## Fe4GaZr (space group F-43m)
r2SCAN results
Zr atomic magnetic moment μ(Zr): -0.66 Bohr magnetons
Fe atomic magnetic moment μ(Fe): 2.40 Bohr magnetons
Ga atomic magnetic moment μ(Ga): -0.12 Bohr magnetons

## Mg5Sc (space group P4/mmm)
r2SCAN results
Sc atomic magnetic moment μ(Sc): 0.43 Bohr magnetons

## CuO6Se2Zn (space group P2_1/c)
r2SCAN+U results
Cu atomic magnetic moment μ(Cu): 0.72 Bohr magnetons

## Au2MnZr6 (space group P-62m)
r2SCAN results
Mn atomic magnetic moment μ(Mn): 2.07 Bohr magnetons

## NH4NiGa2(PO4)3·2H2O (space group C2/c)
r2SCAN+U results
Ni atomic magnetic moment μ(Ni): 1.73 Bohr magnetons

## Sc12Co6Rh (space group Im-3)
r2SCAN results
Sc atomic magnetic moment μ(Sc): -0.14 Bohr magnetons
Co atomic magnetic moment μ(Co): 0.77 Bohr magnetons
Rh atomic magnetic moment μ(Rh): 0.05 Bohr magnetons

## C30H34Co2N4O8 (space group P-1)
r2SCAN+rVV10 results
Co atomic magnetic moment μ(Co): 2.52 Bohr magnetons

## Nb2Ni3Ga (space group P63/mmc)
r2SCAN results
Nb atomic magnetic moment μ(Nb): 0.55 Bohr magnetons
Ni atomic magnetic moment μ(Ni): 0.44 Bohr magnetons

## In3Ni2Ti3 (space group P-62m)
r2SCAN results
Ti atomic magnetic moment μ(Ti): 0.33 Bohr magnetons
Ni atomic magnetic moment μ(Ni): 0.35 Bohr magnetons

## CoTe4Ti2 (space group C2/m)
r2SCAN results
Co atomic magnetic moment μ(Co): 1.65 Bohr magnetons
Ti atomic magnetic moment μ(Ti): 0.66 Bohr magnetons

## CoFeS4 (space group P2/m)
r2SCAN results
Co atomic magnetic moment μ(Co): 1.09 Bohr magnetons
Fe atomic magnetic moment μ(Fe): -0.08 Bohr magnetons

## BiRhSc4 (space group P2_1/m)
r2SCAN results
Bi atomic magnetic moment μ(Bi): -0.03 Bohr magnetons

## C15b GdMgNi4
r2SCAN results
Gd atomic magnetic moment μ(Gd): 7.10 Bohr magnetons
Ni atomic magnetic moment μ(Ni): -0.28 Bohr magnetons

## Cu4Pt7Rh (space group P-3m1)
r2SCAN results
Rh atomic magnetic moment μ(Rh): 0.61 Bohr magnetons

## NbNi2Si4Ti (space group P4mm)
r2SCAN results
Ti atomic magnetic moment μ(Ti): 0.26 Bohr magnetons
Nb atomic magnetic moment μ(Nb): 0.11 Bohr magnetons
Ni atomic magnetic moment μ(Ni): 0.46 Bohr magnetons

## Pd2Rh (space group Immm)
r2SCAN results
Rh atomic magnetic moment μ(Rh): 1.42 Bohr magnetons
Pd atomic magnetic moment μ(Pd): 0.51 Bohr magnetons

## Br6Cs2Ir (space group Fm-3m)
r2SCAN+rVV10 results
Ir atomic magnetic moment μ(Ir): 0.57 Bohr magnetons
Br atomic magnetic moment μ(Br): 0.04 Bohr magnetons

## Br6NaPuSn (space group P-31c)
r2SCAN+rVV10 results
Pu atomic magnetic moment μ(Pu): 4.80 Bohr magnetons

## MoO24P6V3 (space group P1)
r2SCAN+U results
Mo atomic magnetic moment μ(Mo): 1.08 Bohr magnetons

## Cr2IrRu5 (space group Amm2)
r2SCAN results
Ir atomic magnetic moment μ(Ir): -0.31 Bohr magnetons

## CrF6Na (space group P-1)
r2SCAN+U results
Cr atomic magnetic moment μ(Cr): 0.86 Bohr magnetons

## SrGa2UCl8 (space group P2/m)
r2SCAN+rVV10 results
U atomic magnetic moment μ(U): 1.85 Bohr magnetons

## Ba4NiO30Ta10 (space group C2)
r2SCAN+U results
Ni atomic magnetic moment μ(Ni): 1.71 Bohr magnetons

## KMoO8S2 (space group P-3)
r2SCAN+U results
Mo atomic magnetic moment μ(Mo): 1.80 Bohr magnetons

## C24H24MnN2O8 (space group P-1)
r2SCAN+rVV10 results
Mn atomic magnetic moment μ(Mn): 4.24 Bohr magnetons

## B2FeTa2 (space group Immm)
r2SCAN results
Fe atomic magnetic moment μ(Fe): 1.99 Bohr magnetons

## TiNbCu (space group P21/m)
r2SCAN results
Ti atomic magnetic moment μ(Ti): 0.41 Bohr magnetons
Nb atomic magnetic moment μ(Nb): -0.07 Bohr magnetons

## GdRh5 (space group P6/mmm)
r2SCAN results
Gd atomic magnetic moment μ(Gd): 7.04 Bohr magnetons

## CrMgO6Pa (space group C2)
r2SCAN results
Cr atomic magnetic moment μ(Cr): 0.89 Bohr magnetons

## ScNi5 (space group Cmmm)
r2SCAN results
Sc atomic magnetic moment μ(Sc): -0.12 Bohr magnetons

## Cl6CuMnTl2 (space group I4/m)
r2SCAN+U results
Cu atomic magnetic moment μ(Cu): -0.50 Bohr magnetons
Mn atomic magnetic moment μ(Mn): 4.33 Bohr magnetons

## Cl5CuKV (space group C2/c)
r2SCAN+U results
Cu atomic magnetic moment μ(Cu): -0.13 Bohr magnetons
V atomic magnetic moment μ(V): 1.90 Bohr magnetons